DFT results

r2SCAN predicts that Ir4Ta4SrBa3 [#107] has a formation energy of -0.4 eV per atom. optB88-vdW predicts that Pt9Pd3Sc2Mg2 [#8] (Cm ordering, 42% unlike pairs) has a calculated band gap of 0.0 eV. r2SCAN predicts that Rh6CuNiAl4 [I4/mmm] (+2.4% biaxial strain in the (001) plane) has a density of states within about 0.4 eV of the Fermi level of 0.511 states/eV per atom, a spin polarisation near the Fermi level of -23.75 % and a largest spin moment on one atom of 1.074 μB. vdW-DF-cx gives Co3ZrV2 [#123] (remark: doubtful: it includes the strain energy of another functional's geometry) a formation energy of -0.2 eV per atom. r2SCAN predicts that Pt5Os4 [#139] has a density of states within about 0.2 eV of the Fermi level of 0.917 states/eV per atom, a shear modulus (Hill average) of 153.7 GPa, a Young's modulus (Hill average) of 397.7 GPa, an elastic constant C11 of 506.1 GPa, an elastic constant C12 of 211.5 GPa and an elastic constant C13 of 235.2 GPa. r2SCAN predicts that Sn4SSe2Te [#160] has a calculated band gap of 0.3 eV. r2SCAN gives TiNb2GeC4 [#156] (lattice fixed to that of Nb2TiSiC4) a density of states within about 0.2 eV of the Fermi level of 0.442 states/eV per atom, a shear modulus (Hill average) of 57.82 GPa, a Young's modulus (Hill average) of 159.0 GPa, an elastic constant C11 of 310.1 GPa, an elastic constant C12 of 149.1 GPa and an elastic constant C13 of 187.1 GPa. r2SCAN predicts that InAl2Fe9 [#164] has a formation energy of -0.1 eV per atom. DD-RSH-CAM gives C12H12Cl4CuN2 [#2] a calculated band gap of 3.8 eV. AK13 gives Al5PAs3Sb [#21] (C2 ordering, 40% unlike pairs) a hole mass (harmonic mean over directions) of 0.366 m_e. PBEsol predicts that TiCuSrH6 [#216] has a density of states within about 0.2 eV of the Fermi level of 0.822 states/eV per atom, a spin polarisation near the Fermi level of 85.22 % and a largest spin moment on one atom of 0.696 μB. MACE-MPA-0 (machine-learned potential) gives Sc3Sb2Bi [P63/mmc] a volume of 26 Å³ per atom. PBEsol predicts that AuGe4 [#68] (+2.4% (010) biaxial strain) has a volume of 19 Å³ per atom. r2SCAN predicts that GaAl2Ir3Sr3Ba3 [#8] (-1.6% [010] uniaxial strain) has a longest distance from Al to its first shell of neighbours of 2.487 Å and a mean transverse strain of 0.478 %. PET-OMat-S (machine-learned potential) gives InSn2Ni3 [#63] a lowest optical phonon at the zone centre (negative if imaginary) of 87.80 cm⁻¹. BEEF-vdW predicts that ZrHf2Se4Te2 [#8] has a density of states within about 0.2 eV of the Fermi level of 0.126 states/eV per atom.